1. PdFeCl<sub>4</sub> [No. 82], up-down-up-down spin configuration: WC net magnetic moment μ 0.0 μ_B/atom
2. Tl2VCl5Br [I4mm]: GGA-PBEsol net magnetic moment μ 0.1 μ_B/atom
3. WFeRu<sub>6</sub> [No. 123], sheared by +1.12% between the [001] and [110] axes: r²SCAN (remark: not the ground state) net magnetic moment μ 0.0 μ_B/atom
4. CsCl-type CoFe: WC net magnetic moment μ 2.2 μ_B/atom; vs lab value: saturation moment per atom 2.5 μB (ordered CsCl type, 298 K, atomically ordered, approximate value)